Formula	Space group	Functional	Result
BiSnAg6	Pmm2	r²SCAN	interband ε2 at 0.5 eV 67; interband ε2 at 0.75 eV 47; interband ε2 at 1 eV 38; interband ε2 at 1.25 eV 36; interband ε2 at 1.5 eV 36; interband ε2 at 2 eV 24
Ta5W4Zn	P4/mmm	r²SCAN	interband ε2 at 3 eV 18; interband ε2 at 5 eV 17
Zn4Ag2Sr3	C2/m	r²SCAN	interband ε2 at 0.5 eV 81; interband ε2 at 0.75 eV 32; interband ε2 at 1 eV 20; interband ε2 at 1.25 eV 17; interband ε2 at 1.5 eV 15; interband ε2 at 2 eV 7.8
Sr2ScPd4Sb3	P-4m2	r²SCAN	interband ε2 at 0.5 eV 38; interband ε2 at 0.75 eV 27; interband ε2 at 1 eV 26; interband ε2 at 1.25 eV 17; interband ε2 at 1.5 eV 15; interband ε2 at 2 eV 10
KCs2Te3	Cmcm	r2SCAN+rVV10	interband ε2 at 3 eV 5.4; interband ε2 at 5 eV 5.9
Zn7PdSr2	P-4m2	r²SCAN	interband ε2 at 3 eV 6.0; interband ε2 at 5 eV 4.2
GaZn5Ag2	I4mm	r²SCAN	interband ε2 at 0.5 eV 76; interband ε2 at 0.75 eV 88; interband ε2 at 1 eV 83; interband ε2 at 1.25 eV 59; interband ε2 at 1.5 eV 49; interband ε2 at 2 eV 22
CaPd2	P63/mmc	r²SCAN	interband ε2 at 3 eV 12; interband ε2 at 5 eV 4.6